Calculated properties

Hf2Zr2Al3 (space group P6/mmm) by mBEEF -> theoretical energy gap 0.00 eV
HfZrB4 (space group Pmmm) by rSCAN -> theoretical energy gap 0.00 eV
CaZrF6 (space group C2/m) by HSE -> theoretical energy gap 9.32 eV
HfRuI6 (space group P-31m), biaxially strained by +1.5% in the (0001) plane, cell otherwise fixed by HLE16 -> theoretical energy gap 1.29 eV